GdMnPb in P6₃/mmc, hexagonal
functional: PBE
remark: not the ground state
mass per unit volume: 9.695 g/cm3
⟨d_NN⟩: 2.987 Å
a: 4.891 Å
unit cell dimension c: 6.935 Å
⟨d⟩ from the Mn site to its 3 NNs: 2.824 Å

ordered AlSe₀.₇₅S₀.₂₅ in P3m1, trigonal
functional: PBE+D3(BJ)
mass per unit volume: 3.301 g/cm3
⟨d_NN⟩: 2.418 Å
a: 3.685 Å
⟨d⟩ from the Al site to its 4 NNs: 2.454 Å

LiAg in R-3m
functional: PBE
mass per unit volume: 5.730 g/cm3
⟨d_NN⟩: 2.807 Å
a: 2.928 Å
unit cell dimension c: 13.45 Å
⟨d⟩ from the Ag site to its 12 NNs: 2.867 Å
expt.: LiAg (CsCl type, Pm-3m): density 5.99 g/cm³

alpha-quartz-type CO₂, at 9 GPa
functional: r²SCAN
mass per unit volume: 3.563 g/cm3
⟨d_NN⟩: 1.380 Å
shortest C–X distance (X any atom): 1.380 Å
expt.: CO2 (cubic, Pa-3) at ambient pressure: density 1.56 g/cm³ (194 K)

MgLiSn in F-43m, cubic
functional: PBEsol
mass per unit volume: 3.877 g/cm3
⟨d_NN⟩: 2.753 Å
a: 6.357 Å
⟨d⟩ from the Li site to its 8 NNs: 2.753 Å

Al3N2P in P3m1
functional: PBEsol
mass per unit volume: 2.928 g/cm3
⟨d_NN⟩: 1.990 Å
a: 3.331 Å
unit cell dimension c: 16.52 Å

ZnCdGa4O8 in F-43m
functional: PBEsol
mass per unit volume: 6.316 g/cm3
⟨d_NN⟩: 2.005 Å
a: 8.504 Å
⟨d⟩ from the Ga site to its 6 NNs: 2.008 Å

Pb₃ZrSn₂O₉ in Cm, monoclinic
functional: PBEsol
mass per unit volume: 8.634 g/cm3
⟨d_NN⟩: 2.109 Å
a: 10.18 Å
length of lattice vector b: 5.806 Å
unit cell dimension c: 7.122 Å
∠(a, c) of the conventional cell: 90.49 °

LiO₄I in I4₁/a, tetragonal
functional: PBE
remark: doubtful
mass per unit volume: 3.664 g/cm3
unit cell dimension c: 16.16 Å
⟨d⟩ from the Li site to its 8 NNs: 2.694 Å

TiO₂ in C222₁, orthorhombic
functional: PBE
mass per unit volume: 1.794 g/cm3
⟨d_NN⟩: 1.817 Å
a: 5.938 Å
length of lattice vector b: 10.29 Å
unit cell dimension c: 9.683 Å
⟨d⟩ from the Ti site to its 4 NNs: 1.817 Å
expt.: TiO2 (tetragonal 4/mmm): density 4250 kg/m³ (single crystal)

NaBiS₂ in Fdd2, orthorhombic
functional: r²SCAN
mass per unit volume: 5.113 g/cm3
⟨d_NN⟩: 2.696 Å
a: 8.107 Å
length of lattice vector b: 11.66 Å
unit cell dimension c: 8.138 Å
shortest Bi–X distance (X any atom): 2.637 Å

Mg₅HgSe₅Te in P3m1, trigonal
functional: PBEsol
mass per unit volume: 4.211 g/cm3
⟨d_NN⟩: 2.598 Å
a: 4.300 Å
unit cell dimension c: 20.80 Å
⟨d⟩ from the Mg site to its 4 NNs: 2.619 Å

Sr₂SnNbO₆ in P4/mmm, tetragonal
functional: PBE
mass per unit volume: 5.744 g/cm3
⟨d_NN⟩: 2.207 Å
a: 5.837 Å
unit cell dimension c: 4.097 Å
⟨d⟩ from the Sn site to its 6 NNs: 2.087 Å

Sn2HfGeP4 in Cm
functional: PBE
mass per unit volume: 4.720 g/cm3
⟨d_NN⟩: 2.429 Å
a: 11.17 Å
length of lattice vector b: 7.085 Å
unit cell dimension c: 6.442 Å
∠(a, c) of the conventional cell: 122.3 °

Cu₄SnIn in F-43m, cubic, at 8 GPa
functional: r²SCAN
mass per unit volume: 9.539 g/cm3
⟨d_NN⟩: 2.606 Å
average distance from the Cu site to the atoms in its nearest-neighbour shell: 2.609 Å

SiC in P-6m2, hexagonal
functional: PBE
mass per unit volume: 3.650 g/cm3
⟨d_NN⟩: 2.093 Å
a: 2.870 Å
unit cell dimension c: 2.558 Å
shortest Si–X distance (X any atom): 2.093 Å
expt.: SiC (phase not stated): density 3.211 g/cm³ (black abrasive grain, 98.7% SiC)